DFT results

* otherwise saturated H/Si(001)-(2×1) surface, reaction Al(CH3)3(g) → Al(CH3)2* + CH3* (dissociative adsorption) at the two atoms of one dimer (bare Si and bare Si), lateral cell size 2.36 nm²: r²SCAN+rVV10 zero-point correction to the adsorption energy before reaction 0.02 eV, zero-point correction to the reaction energy (from the separated reactants to the product) 0.08 eV
* layered hexagonal (held flat) GaN with Sc on 33.3% of the cation sites, clamped to the wurtzite phase's (0001) plane at -3% biaxial strain, one quasi-random Ga32Sc16N48 cell: DFT-r2SCAN (remark: the same calculation in HSE06 missed its lab check) computed band gap (counting any defect levels) 2.04 eV
* gaseous ZnCl(acac)⁺, doublet, cation of: (acetylacetonato)chlorozinc: ωB97X-D3(BJ) zero-point energy 3.062 eV
* Ga2O3 in C2/m, β-gallia-type structure, axes b < c < a, β = 104°, in shear on (100) along [010], other stresses relaxed: DFT-r2SCAN (remark: not checked against measurements; the functionals may not fail in the same way; in r2SCAN an instability sets in before the peak; the crystal gives way abruptly) engineering shear strain at the peak stress 15.8 %